First-principles data

According to TASK, CuO2Sc [Pna2_1] has a computed excess of the least direct gap over the band gap in TASK of 0.15 eV.

At the TASK level, CdO5Ti2 [Cmcm] shows a computed excess of the least direct gap over the band gap in TASK of 0.10 eV.

At the TASK level, TiNbVO6 [Pc] shows a computed excess of the least direct gap over the band gap in TASK of 0.00 eV.

According to TASK, F2O3Sn4 [R3] has a computed excess of the least direct gap over the band gap in TASK of 0.17 eV.